Simulation summary

We ran r2SCAN meta-GGA on SiO2 in P3121 (α-quartz structure, in uniaxial strain normal to (0001), lateral lattice held) and found that its interatomic distance of the most elongated Si-O neighbor pair at 13.5% strain in tension is 1.634 Å, its interatomic distance of the most elongated Si-O neighbor pair at 15% strain in tension is 1.641 Å, its interatomic distance of the most elongated Si-O neighbor pair at 18% strain in tension is 1.654 Å, its interatomic distance of the most elongated Si-O neighbor pair at 21% strain in tension is 1.669 Å, its interatomic distance of the most elongated Si-O neighbor pair at 24% strain in tension is 1.684 Å and its interatomic distance of the most elongated Si-O neighbor pair at 27% strain in tension is 1.700 Å.